We ran r2SCAN+D3(BJ)-ATM on the Os_Rb^{×} defect in monoclinic Rb2OsF2Cl4 in C2/m, No. 12 (36-atom cell) and found that its net magnetic moment of the simulation cell (spin only) is 7 Bohr magnetons and its largest local magnetic moment (spin contribution) is 1.111 Bohr magnetons.
We ran OFR2 on the Si_Al defect in B2 cobalt aluminide in Pm-3m, No. 221 (1 in 16) and found that its N(E) within ~0.4 eV of EF is 0.554 states/eV per atom.
We ran DFT-LDA on an ultrathin sheet of HgI2 (mercuric iodide) and found that its E_vac − E_VBM is 6.6 eV.
We ran LAK on Bi substituting for Pb in ScPd2Pb in Fm-3m (12.5% Bi) and found that its N(E) within ~0.4 eV of EF is 0.438 states/eV per atom.
When the V_As^{×} defect in tetragonal LaCu4AsP2 in P4/nmm, No. 129 (32-atom cell) is calculated with DFT (PBEsol), the N(E) within ~0.4 eV of EF is 0.237 states/eV per atom.
We ran DFT (r2SCAN) on orthorhombic RhCoCuAl3 in Amm2, No. 38 and found that its N(E) within ~0.2 eV of EF is 0.496 states/eV per atom.
When rhombohedral TaTiV3Cu in R3m, No. 160 is calculated with r2SCAN+SOC, the N(E) within ~0.4 eV of EF is 1.117 states/eV per atom.
We ran DFT-LDA on the Pb_Cr defect in monoclinic CrGaSe3 in Cc, No. 9 (1 in 6) and found that its computed occupied-unoccupied gap is 0.136 eV.
When the V_Al^{×} defect in rhombohedral MgYAu4Al2 in R-3m, No. 166 (32-atom cell, from the pure elements) is calculated with DFT (r2SCAN), the formation enthalpy is 1.2 eV.
We ran HSEsol on a (100) surface slab of HfPd2Au6 (about 12 Å thick (on the ordered crystal's own axes), with Cu for the outermost Au) and found that its work function Φ is 4.6 eV.
We ran hybrid DFT (HSE06) on the L12 Fe3Ge (311) surface (6.5 Å film) and found that its net spin moment is 2.1 μB per atom.
When monoclinic SrLa2SnO6 in P21/c, No. 14 is calculated with hybrid DFT (HSE06), the formation energy is -2.8 eV/atom.
When the v_Pt^{×} defect (site 4 of 5) in tetragonal VCoPt14 in P4/mmm, No. 123 (32-atom cell, from the pure elements) is calculated with BEEF-vdW (remark: doubtful: it includes the strain energy of another functional's geometry), the formation enthalpy is 0.7 eV.
When rhombohedral Mg2ZrTiO6 in R3, No. 146 is calculated with DFT (r2SCAN), the mean atomic volume is 11 Å3/atom.
When the V_Ni^{×} defect (13-fold site) in trigonal Ni6BSi2 in P31m, No. 157 (27-atom cell) is calculated with DFT (PBEsol), the N(E) within ~0.4 eV of EF is 0.483 states/eV per atom.
We ran hybrid DFT (HSE06) on the Cu_Zn^{×} defect in rhombohedral SrIrCuZn in R3m, No. 160 (32-atom cell) and found that its N(E) within ~0.4 eV of EF is 0.347 states/eV per atom.